First-principles data

r2SCAN gives Na2CuAlP2 (Ibam, no. 72) an average Bader volume of Na of 9.6 Å^3, an average Bader volume of Cu of 14.2 Å^3, an average Bader volume of Al of 5.7 Å^3 and an average Bader volume of P of 34.4 Å^3.

r2SCAN+rVV10 predicts that SrBi2O4 (C2/m, no. 12) has an average Bader volume of Sr of 16.9 Å^3, an average Bader volume of Bi of 23.1 Å^3 and an average Bader volume of O of 15.3 Å^3.

r2SCAN gives NiPtIn4 (P4/mmm, no. 123) an average Bader volume of Ni of 16.6 Å^3, an average Bader volume of Pt of 25.3 Å^3 and an average Bader volume of In of 20.6 Å^3.

r2SCAN predicts that Pd9AuBi2 (P4/mmm, no. 123) has an average Bader volume of Pd of 16.1 Å^3, an average Bader volume of Au of 17.9 Å^3 and an average Bader volume of Bi of 18.3 Å^3.

r2SCAN predicts that Sr2PdAu2 (C2/m, no. 12) has an average Bader volume of Sr of 20.0 Å^3, an average Bader volume of Pd of 26.7 Å^3 and an average Bader volume of Au of 33.2 Å^3.

r2SCAN gives BaPd2Sn2 (C2/m, no. 12) an average Bader volume of Ba of 27.1 Å^3, an average Bader volume of Pd of 23.2 Å^3 and an average Bader volume of Sn of 26.6 Å^3.

r2SCAN gives Ca2HfZrO6 (P21/c, no. 14) an average Bader volume of Ca of 11.8 Å^3, an average Bader volume of Hf of 9.8 Å^3, an average Bader volume of Zr of 9.9 Å^3 and an average Bader volume of O of 14.1 Å^3.

r2SCAN+U gives Tl2HgPuCl6 (R3, no. 146) an average Bader volume of Tl of 33.4 Å^3, an average Bader volume of Hg of 48.0 Å^3, an average Bader volume of Pu of 18.0 Å^3 and an average Bader volume of Cl of 34.5 Å^3.

r2SCAN gives Ca3Au4In2Ga2 (P-3m1, no. 164) an average Bader volume of Ca of 13.6 Å^3, an average Bader volume of Au of 30.4 Å^3, an average Bader volume of In of 23.9 Å^3 and an average Bader volume of Ga of 20.1 Å^3.

r2SCAN+U predicts that Dy2NiMnO6 (P21/c, no. 14) has an average Bader volume of Dy of 12.7 Å^3, an average Bader volume of Ni of 8.2 Å^3, an average Bader volume of Mn of 6.5 Å^3 and an average Bader volume of O of 11.3 Å^3.

r2SCAN predicts that Sr2Mg12Sn7 (P-3, no. 147) has an average Bader volume of Sr of 22.2 Å^3, an average Bader volume of Mg of 8.3 Å^3 and an average Bader volume of Sn of 56.8 Å^3.

r2SCAN+rVV10 predicts that K2ZnSn2Se6 (P4/ncc, no. 130) has an average Bader volume of K of 21.2 Å^3, an average Bader volume of Zn of 14.5 Å^3, an average Bader volume of Sn of 20.2 Å^3 and an average Bader volume of Se of 36.9 Å^3.

r2SCAN+U gives Ba3TiTa2O9 (P-1) an average Bader volume of Ba of 21.4 Å^3, an average Bader volume of Ti of 9.1 Å^3, an average Bader volume of Ta of 9.2 Å^3 and an average Bader volume of O of 12.8 Å^3.

r2SCAN gives Pd2CuAgAu4 (P4/mmm) an average Bader volume of Pd of 15.5 Å^3, an average Bader volume of Cu of 11.3 Å^3, an average Bader volume of Ag of 15.0 Å^3 and an average Bader volume of Au of 17.9 Å^3.

r2SCAN+rVV10 predicts that In2S3 (Imm2, no. 44) has an average Bader volume of In of 18.9 Å^3 and an average Bader volume of S of 30.5 Å^3.

r2SCAN gives KHgF3 (Pm-3m) an average Bader volume of K of 22.9 Å^3, an average Bader volume of Hg of 17.5 Å^3 and an average Bader volume of F of 17.2 Å^3.

r2SCAN+rVV10 predicts that Cs5As2At (I4/mcm, no. 140) has an average Bader volume of Cs of 41.9 Å^3, an average Bader volume of As of 45.7 Å^3 and an average Bader volume of At of 62.4 Å^3.

r2SCAN+rVV10 predicts that C6H12CuN2O4 (P21/c, no. 14) has an average Bader volume of N of 10.1 Å^3, an average Bader volume of H of 5.4 Å^3, an average Bader volume of Cu of 10.2 Å^3, an average Bader volume of C of 7.0 Å^3 and an average Bader volume of O of 15.6 Å^3.

r2SCAN gives La3NiGe3 (C2/m, no. 12) an average Bader volume of La of 24.6 Å^3, an average Bader volume of Ni of 17.2 Å^3 and an average Bader volume of Ge of 26.1 Å^3.

r2SCAN+rVV10 predicts that TiAsSe4 (C2/m, no. 12) has an average Bader volume of Ti of 9.6 Å^3, an average Bader volume of As of 15.6 Å^3 and an average Bader volume of Se of 28.1 Å^3.

r2SCAN predicts that Ce2ThSi6 (P6/mmm) has an average Bader volume of Ce of 20.6 Å^3, an average Bader volume of Th of 22.7 Å^3 and an average Bader volume of Si of 19.6 Å^3.

r2SCAN gives Cu8Si (I4/mmm, no. 139) an average Bader volume of Cu of 11.3 Å^3 and an average Bader volume of Si of 13.0 Å^3.

r2SCAN gives Sc6Pt5 (Immm, no. 71) an average Bader volume of Sc of 10.9 Å^3 and an average Bader volume of Pt of 28.3 Å^3.

r2SCAN predicts that TlInRe2O8 (P-3m1, no. 164) has an average Bader volume of Tl of 28.8 Å^3, an average Bader volume of In of 30.1 Å^3, an average Bader volume of Re of 12.2 Å^3 and an average Bader volume of O of 19.0 Å^3.

r2SCAN+rVV10 predicts that CdSn2O2BrCl (Cm, no. 8) has an average Bader volume of Cd of 14.9 Å^3, an average Bader volume of Sn of 24.3 Å^3, an average Bader volume of O of 13.6 Å^3, an average Bader volume of Br of 32.6 Å^3 and an average Bader volume of Cl of 28.9 Å^3.

r2SCAN+rVV10 predicts that SrAsSe3 (P21/c) has an average Bader volume of Sr of 19.8 Å^3, an average Bader volume of As of 17.8 Å^3 and an average Bader volume of Se of 33.9 Å^3.

r2SCAN+U predicts that SrCa7Mn6Fe2O24 (Amm2, no. 38) has an average Bader volume of Sr of 14.3 Å^3, an average Bader volume of Ca of 11.1 Å^3, an average Bader volume of Mn of 6.5 Å^3, an average Bader volume of Fe of 6.5 Å^3 and an average Bader volume of O of 11.6 Å^3.

r2SCAN+rVV10 predicts that La4SnPTe2 (P2/m, no. 10) has an average Bader volume of La of 24.3 Å^3, an average Bader volume of Sn of 42.7 Å^3, an average Bader volume of P of 35.4 Å^3 and an average Bader volume of Te of 43.4 Å^3.

r2SCAN+rVV10 gives BaYAgSe3 (Cmcm, no. 63) an average Bader volume of Ag of 20.2 Å^3, an average Bader volume of Ba of 26.8 Å^3, an average Bader volume of Y of 15.2 Å^3 and an average Bader volume of Se of 32.6 Å^3.

r2SCAN predicts that HfVGaN (P-3m1) has an average Bader volume of Hf of 13.6 Å^3, an average Bader volume of V of 9.9 Å^3, an average Bader volume of Ga of 20.5 Å^3 and an average Bader volume of N of 10.9 Å^3.

r2SCAN predicts that BaSrPt2Sn4 (Amm2, no. 38) has an average Bader volume of Ba of 27.3 Å^3, an average Bader volume of Sr of 21.0 Å^3, an average Bader volume of Pt of 26.9 Å^3 and an average Bader volume of Sn of 27.5 Å^3.

r2SCAN+U gives EuFeP2O7 (P-1, no. 2) an average Bader volume of Eu of 18.0 Å^3, an average Bader volume of Fe of 10.6 Å^3, an average Bader volume of P of 2.8 Å^3 and an average Bader volume of O of 14.3 Å^3.